Simulation summary

A substitutional aluminum impurity at the zinc site (Al(Zn)) (next to 4 Hf, 4 Y and 3 Zn) in rhombohedral Zn₂Hf₃Y₂ in R3m (1 in 8) was studied in r2SCAN+D3(BJ)-ATM+SOC, where its near-Fermi-level density of states (DOS, window half-width ≈ 0.4 eV) equals 0.666 states/eV per atom.

A substitutional tin impurity at the niobium site (Sn(Nb)) (site 2 of 5) in trigonal Al₂Nb₅TiC₄ in P3m1 (1 in 20) was studied in HSE06, where its near-Fermi-level density of states (DOS, window half-width ≈ 0.4 eV) equals 0.269 states/eV per atom.